Calculated properties

compound  space group  case  method  q_Bader(P) for one atom 1.2 Å from the defect center [e]  q_Bader(P) for one atom 1.7 Å from the defect center [e]  q_Bader(P) for one atom 2.6 Å from the defect center [e]  q_Bader(P) for one atom 3.0 Å from the defect center [e]  q_Bader(In) for one atom 3.3 Å from the defect center [e]  q_Bader(P) for one atom 3.5 Å from the defect center [e]
zinc-blende InP  F-43m  Cd on In's site next to P on In's site, charge -1  r²SCAN  -0.55  -0.02  -0.58  -0.74  0.83  -0.58